Simulation summary

crystal & symmetry & case & theory & remark & substitution energy [eV] \\
\hline
Ti4MoC5 & R-3m & Si substituting for C (site 1 of 3), 1 in 20 & r2SCAN+SOC & - & 3.78 \\
AlB2-type TiB2 & P6/mmm, no. 191 & Pt substitutional on Ti (PtTi), substituted fraction x = 1/8 & optB88-vdW & doubtful: it includes the strain energy of another functional's geometry & 5.32 \\
La3AlO6 & Cmc21, no. 36 & Se substitutional on O (SeO) (site 3 of 4), substituted fraction x = 1/24 & r2SCAN+rVV10 & - & 3.96 \\
ScOBr & - & Lu substitutional on Sc (LuSc) in a sheet, substituted fraction x = 1/8 & r2SCAN & - & -0.15 \\
HMnOCl & Cmc21, no. 36 & Zn substitutional on Mn (ZnMn), substituted fraction x = 1/8 & r2SCAN & - & 0.88 \\
CdZnSeTe & Pm, no. 6 & Bi substitutional on Te (BiTe) (next to 1 Cd and 3 Zn), substituted fraction x = 1/8 & r2SCAN & - & 2.28 \\
Y2Rh3PdGa4 & C222, no. 21 & Ti substitutional on Y (TiY), substituted fraction x = 1/6 & HSE06 & doubtful: it includes the strain energy of another functional's geometry & 2.47 \\
1T-TiS2 & - & Se substitutional on S (SeS), substituted fraction x = 1/18 & HSE06+D3(BJ) & - & 0.44 \\
Ba2SrTaO6 & P21/c, no. 14 & K substitutional on Sr (KSr), substituted fraction x = 1/4 & PBEsol & - & 4.90 \\
CuSbTe & P213, no. 198 & Se substitutional on Te (SeTe), substituted fraction x = 1/8 & HSE06 & doubtful: it includes the strain energy of another functional's geometry & -0.16 \\
TlSnGaF6 & P3, no. 143 & Sb substitutional on Sn (SbSn), substituted fraction x = 1/6 & PBEsol & - & 3.00 \\
AgNiTe2 & R-3m, no. 166 & Co substitutional on Ag (CoAg), substituted fraction x = 1/7 & PBEsol & - & 0.78 \\
A15 Nb3Au & - & Y substitutional on Nb (YNb), substituted fraction x = 1/24 & r2SCAN & - & 0.31 \\
Nb4Mo3Cr & P4/mmm & V substituting for Nb (8-fold site), 1 in 16 & PBEsol & - & 0.16 \\
Nb3Ir & Pm-3n & Pd substituting for Nb, 1 in 24 & PET-MAD-S 1.6 (machine-learned potential) & - & 0.19 \\
Sn2Ge5Si5 & P-4m2, no. 115 & Ga substitutional on Sn (GaSn), substituted fraction x = 1/4 & HSE06 & doubtful: it includes the strain energy of another functional's geometry & 0.07 \\